## RbInBiH (#156)
DFT (PBEsol) results
lowest zone-centre optic mode frequency (negative when imaginary): 62.00 cm⁻¹

## C₃₀H₃₂N₂O₂ (#2), at 2 GPa
PET-MAD-S 1.6+D3(BJ) (machine-learned potential) results
lowest zone-centre optic mode frequency (negative when imaginary): 46.91 cm⁻¹